Simulation summary

- NH2/H-terminated Si(100)-(2×1) (one of each per dimer, all NH2 on the same side of the dimer row), reaction N-H* + SiMe3(NMe2) → N-SiMe3* + HNMe2 (SiMe3(NMe2) = (dimethylamino)trimethylsilane), 1.18 nm² periodic slab model: r²SCAN+rVV10 (remark: this method missed its lab check on barriers) ΔE‡ (from the adsorbed state) 1.26 eV, transition-state energy relative to the separated reactants 0.71 eV
- α-cristobalite SiO2(101) with 4.9 single Si-OH groups per nm², reaction O-H* + HfBr4 → O-HfBr3* + HBr (first ligand exchange), 1.63 nm² simulation cell: RPBE//r²SCAN+rVV10 (remark: r2SCAN+rVV10 missed its lab check on barriers; a lower path may exist) transition-state energy relative to the adsorbed state 0.50 eV, transition-state energy relative to the separated reactants 0.87 eV, reverse barrier relative to an intermediate state 0.61 eV, overall barrier height, largest energy difference between any state and a later, higher one, counting desorption 0.87 eV